First-principles data

With transition-state theory on HSE06-D3(BJ)//r2SCAN+rVV10, we obtain for the reaction NH2* + APTES → C9H22NO3Si* + NH3 (APTES = (3-aminopropyl)triethoxysilane) on amorphous Si3N4 with 4.3 NH2 and 4.3 NH per nm² (1.16 nm² cell, gas at 10 Pa) (remark: r2SCAN+rVV10 missed its lab check on sticking probabilities; crowded by its periodic images; its edge-sharing tetrahedra may be unusually reactive; one patch of a glass that a learned potential made; the slab has a lower form; with estimated vibrations) a log10(k/s⁻¹) from the adsorbed state at 250 °C of -1.6.
Calculations on the reaction MoCl5 → MoCl4* + Cl* (opening one of the surface's Si-Si bonds) on 2×1-reconstructed Si(100) with both atoms of each dimer terminated by one H apiece (supercell area 1.18 nm², p_gas = 10 Pa) with transition-state theory on HSE06-D3(BJ)//r2SCAN+rVV10 (remark: r2SCAN+rVV10 missed its lab check on sticking probabilities; a lower path may exist; with estimated vibrations) yield a log10(k/s⁻¹) from the adsorbed state at 250 °C of 2.2.
Calculations on the reaction O-H* + MoCl5 → O-MoCl4* + HCl at a full inhibitor layer of aniline (bound by aniline + OH* → C6H6N* + H2O; 4.2 per nm²) on amorphous HfO₂ with 6.7 OH/nm² (supercell area 1.19 nm², p_gas = 10 Pa) with transition-state theory on HSE06-D3(BJ)//r2SCAN+rVV10 (remark: not checked against measurements; one patch of a glass that a learned potential made; the adsorbed precursor is ionized, so this holds only at about one per cell; with estimated vibrations) yield a log10(k/s⁻¹) from the adsorbed state at 400 °C of -6.3.
Calculations on the reaction WF6 → WF5* + F* at a full inhibitor layer of bis(dimethylamino)dimethylsilane (bound by SiMe2(NMe2)2 + H* → SiC4H12N* + C2H7N; 2.1 per nm²), less one molecule per cell, on amorphous SiO₂ with 4.1 OH/nm² (supercell area 1.45 nm², p_gas = 10 Pa) with transition-state theory on rev-vdW-DF2//r2SCAN+rVV10 (remark: not checked against measurements; one patch of a glass that a learned potential made; the reference layer relaxed to a lower form; the slab has a lower form; with estimated vibrations) yield a log10(k/s⁻¹) from the adsorbed state at 400 °C of -2.6.
With transition-state theory on rev-vdW-DF2//r2SCAN+rVV10, we obtain for the reaction O-[C4H12NSi]* + MoCp2H2 → O-MoH(C5H5)2* + [C4H12NSi]H (MoCp2H2 = bis(cyclopentadienyl)dihydridomolybdenum) at a full inhibitor layer of bis(dimethylamino)dimethylsilane (bound by SiMe2(NMe2)2 + H* → SiC4H12N* + C2H7N; 1.8 per nm²) on amorphous Al2O3 with 7.2 OH per nm² (1.11 nm² cell, gas at 10 Pa) (remark: not checked against measurements; from a constrained structure, not a true saddle; one patch of a glass that a learned potential made; the slab has a lower form; the true top may be higher; with estimated vibrations) a log10(k/s⁻¹) from the adsorbed state at 250 °C of -16.7.
With transition-state theory on optB88-vdW//r2SCAN+rVV10, we obtain for the reaction Ru(tmm)(CO)3 → Ru(tmm)(CO)2* + CO* (Ru(tmm)(CO)3 = tricarbonyl(trimethylenemethane)ruthenium) at a full inhibitor layer of 1,2,4-triazole (bound by triazole → C2H2N3* + ½ H2; 5.6 per nm²) on bare TiN(100) (1.78 nm² cell, gas at 10 Pa) (remark: not checked against measurements; from a constrained structure, not a true saddle; with estimated vibrations) a log10(k/s⁻¹) from the adsorbed state at 250 °C of -28.5.
With transition-state theory on optB88-vdW//r2SCAN+rVV10, we obtain for the reaction [C4H9S]* + Mo(PhEt)2 → [C4H9S]Mo(PhEt)* + PhEt (Mo(PhEt)2 = bis(ethylbenzene)molybdenum) at a full inhibitor layer of butanethiol (bound by BuSH → C4H9S* + ½ H2; 5.9 per nm²), less one molecule per cell, on bare molybdenum(110) (supercell area 1.54 nm², p_gas = 10 Pa) (remark: not checked against measurements; from a constrained structure, not a true saddle; its electronic state is in doubt; with estimated vibrations) a log10(k/s⁻¹) from the adsorbed state at 250 °C of -36.8.
With transition-state theory on optB88-vdW//r2SCAN+rVV10, we obtain for the reaction [S]* + Ru(EtCp)2 → EtCp* + [S]Ru(EtCp) (Ru(EtCp)2 = bis(ethylcyclopentadienyl)ruthenium) at a full inhibitor layer of benzenethiol (bound by PhSH → C6H5* + S* + ½ H2; 1.9 per nm²) on bare Ru(0001) (1.57 nm² cell, gas at 10 Pa) (remark: not checked against measurements; from a constrained structure, not a true saddle; with estimated vibrations) a log10(k/s⁻¹) from the adsorbed state at 250 °C of -8.3.
Calculations on the reaction OH* + BuSH → SBu* + H2O (BuSH = butanethiol) on amorphous Si₂N₂O slab bearing NH₂ (1.7 nm⁻²), OH (3.4 nm⁻²) and NH (3.4 nm⁻²) (supercell area 1.18 nm², p_gas = 10 Pa) with transition-state theory on rev-vdW-DF2//r2SCAN+rVV10 (remark: this method missed its lab check on sticking probabilities; its edge-sharing tetrahedra may be unusually reactive; one patch of a glass that a learned potential made; the slab has a lower form; with estimated vibrations) yield a log10(k/s⁻¹) from the adsorbed state at 250 °C of -3.3.
With transition-state theory on optB88-vdW//r2SCAN+rVV10, we obtain for the reaction Mo(NMe2)4 → Mo(NMe2)3* + NMe2* (with further changes of bonds; Mo(NMe2)4 = tetrakis(dimethylamido)molybdenum) on wurtzite-type CoO(0001) surface with a bridging OH coverage of 5.7 nm⁻² (model of the native oxide of Co) (supercell area 1.40 nm², p_gas = 10 Pa) (remark: r2SCAN+rVV10 missed its lab check on sticking probabilities; an electron probably moves on adsorption; includes a rearrangement of the surface; this method nearly closes the oxide's gap; with estimated vibrations) a log10(k/s⁻¹) from the adsorbed state at 250 °C of 7.7.
With transition-state theory on optB88-vdW//r2SCAN+rVV10, we obtain for the reaction Hf(NMe2)4 → C8H23HfN4* + H* (by C-H scission; Hf(NMe2)4 = tetrakis(dimethylamido)hafnium) at a full inhibitor layer of benzotriazole (bound by benzotriazole → C6H4N3* + ½ H2; 4.7 per nm²) on bare copper(111) (supercell area 1.48 nm², p_gas = 10 Pa) (remark: not checked against measurements; a surface atom is drawn up, over an unknown barrier; from a constrained structure, not a true saddle; with estimated vibrations) a log10(k/s⁻¹) from the adsorbed state at 250 °C of -24.1.
With transition-state theory on rev-vdW-DF2//r2SCAN+rVV10, we obtain for the reaction [C2H6N]* + Hf(OtBu)4 → OtBu* + [C2H6N]Hf(OtBu)3 (Hf(OtBu)4 = tetrakis(tert-butoxo)hafnium) at a full inhibitor layer of bis(dimethylamino)dimethylsilane (bound by SiMe2(NMe2)2 → SiC4H12N* + C2H6N*; 1.3 per nm²) on bare tungsten(110) (supercell area 1.48 nm², p_gas = 10 Pa) (remark: not checked against measurements; from a constrained structure, not a true saddle; with estimated vibrations) a log10(k/s⁻¹) from the adsorbed state at 250 °C of -31.9.
Calculations on the reaction HfCl4 → HfCl3* + Cl* at a full inhibitor layer of aniline (bound by aniline + OH* → C6H6N* + H2O; 4.3 per nm²), less one molecule per cell, on amorphous InGaZnO4 with 6.9 OH per nm² (1.16 nm² cell, gas at 10 Pa) with transition-state theory on HSE06-D3(BJ)//r2SCAN+rVV10 (remark: not checked against measurements; from a constrained structure, not a true saddle; one patch of a glass that a learned potential made; the slab has a lower form; with estimated vibrations) yield a log10(k/s⁻¹) from the adsorbed state at 250 °C of 6.3.
Calculations on the reaction [C2H3O2]* + Ru(tmm)(CO)3 → [C2H3O2]Ru(tmm)(CO)2* + CO (Ru(tmm)(CO)3 = tricarbonyl(trimethylenemethane)ruthenium) at a full inhibitor layer of acetic acid (bound by AcOH + OH* → C2H3O2* + H2O; 3.4 per nm²) on amorphous WO3 with 4.1 OH per nm² (a model of tungsten's native oxide) (1.46 nm² cell, gas at 10 Pa) with transition-state theory on HSE06-D3(BJ)//r2SCAN+rVV10 (remark: not checked against measurements; an unconfirmed saddle; one patch of a glass that a learned potential made; with estimated vibrations) yield a log10(k/s⁻¹) from the adsorbed state at 250 °C of -6.1.
Calculations on the reaction RuCpEt(CO)2 → Ru(C5H5)(CO)2* + Et* (RuCpEt(CO)2 = dicarbonyl(cyclopentadienyl)(ethyl)ruthenium) on hydroxylated (1̄11) surface of monoclinic ZrO₂, with 4.5 bridging OH groups per nm² (supercell area 1.33 nm², p_gas = 10 Pa) with transition-state theory on rev-vdW-DF2//r2SCAN+rVV10 (remark: this method missed its lab check on sticking probabilities; a higher saddle may lie on the way; a lower path may exist; the saddle covers only part of the step; with estimated vibrations) yield a log10(k/s⁻¹) from the adsorbed state at 250 °C of -5.0.
With transition-state theory on optB88-vdW//r2SCAN+rVV10, we obtain for the reaction [C4H9O3P]H* + Ru(EtCp)2 → [C4H9O3P]Ru(EtCp)* + EtCpH (Ru(EtCp)2 = bis(ethylcyclopentadienyl)ruthenium) at a full inhibitor layer of butylphosphonic acid (bound by BuPO3H2 + OH* → PC4H10O3* + H2O; 5.6 per nm²), less one molecule per cell, on Cu native-oxide surrogate, Cu₂O(100) with 5.6 bridging OH per square nanometer (supercell area 1.43 nm², p_gas = 10 Pa) (remark: not checked against measurements; from a constrained structure, not a true saddle; the reference layer relaxed to a lower form; with estimated vibrations) a log10(k/s⁻¹) from the adsorbed state at 250 °C of -35.3.
With transition-state theory on optB88-vdW//r2SCAN+rVV10, we obtain for the reaction [C4H9S]* + Ru(tmm)(CO)3 → [C4H9S]Ru(tmm)(CO)2* + CO (Ru(tmm)(CO)3 = tricarbonyl(trimethylenemethane)ruthenium) at a full inhibitor layer of butanethiol (bound by BuSH → C4H9S* + ½ H2; 5.4 per nm²) on bare platinum(111) (supercell area 1.67 nm², p_gas = 10 Pa) (remark: not checked against measurements; from a constrained structure, not a true saddle; with estimated vibrations) a log10(k/s⁻¹) from the adsorbed state at 250 °C of -37.9.
With transition-state theory on rev-vdW-DF2//r2SCAN+rVV10, we obtain for the reaction N-H* + Ru(C6H6)(chd) → N-Ru(chd)(C6H6·H)* (Ru(C6H6)(chd) = (benzene)(1,3-cyclohexadiene)ruthenium) on AlN(0001) fully covered by NH₂ and NH₃ in a 3:1 ratio, one per top Al site (supercell area 1.00 nm², p_gas = 10 Pa) (remark: this method missed its lab check on sticking probabilities; a higher saddle may lie on the way; a lower path may exist; the polar slab has an unscreened field; with estimated vibrations) a log10(k/s⁻¹) from the adsorbed state at 250 °C of -20.2.
Calculations on the reaction [C2H3O2]* + Ru(tmm)(CO)3 → [C2H3O2]Ru(tmm)(CO)2* + CO (Ru(tmm)(CO)3 = tricarbonyl(trimethylenemethane)ruthenium) at a full inhibitor layer of acetic acid (bound by AcOH + OH* → C2H3O2* + H2O; 4.1 per nm²), less one molecule per cell, on amorphous TiO2 with 4.1 OH per nm² (1.46 nm² cell, gas at 10 Pa) with transition-state theory on optB88-vdW//r2SCAN+rVV10 (remark: not checked against measurements; an unconfirmed saddle; one patch of a glass that a learned potential made; with estimated vibrations) yield a log10(k/s⁻¹) from the adsorbed state at 250 °C of -6.1.
Calculations on the reaction Ru(tmm)(CO)3 → Ru(tmm)(CO)2* + CO (Ru(tmm)(CO)3 = tricarbonyl(trimethylenemethane)ruthenium) at a full inhibitor layer of aniline (bound by aniline + OH* → C6H6N* + H2O; 3.9 per nm²) on amorphous Ta₂O₅ with 4.7 OH/nm² (supercell area 1.27 nm², p_gas = 10 Pa) with transition-state theory on optB88-vdW//r2SCAN+rVV10 (remark: not checked against measurements; from a constrained structure, not a true saddle; one patch of a glass that a learned potential made; the slab has a lower form; with estimated vibrations) yield a log10(k/s⁻¹) from the adsorbed state at 250 °C of -27.4.
With transition-state theory on optB88-vdW//r2SCAN+rVV10, we obtain for the reaction [C2H3O2]* + Hf(NMe2)4 → NMe2* + [C2H3O2]Hf(NMe2)3* (Hf(NMe2)4 = tetrakis(dimethylamido)hafnium) at a full inhibitor layer of acetic acid (bound by AcOH → C2H3O2* + ½ H2; 6.8 per nm²) on bare Co(0001) (1.47 nm² cell, gas at 10 Pa) (remark: not checked against measurements; from a constrained structure, not a true saddle; with estimated vibrations) a log10(k/s⁻¹) from the adsorbed state at 250 °C of -19.8.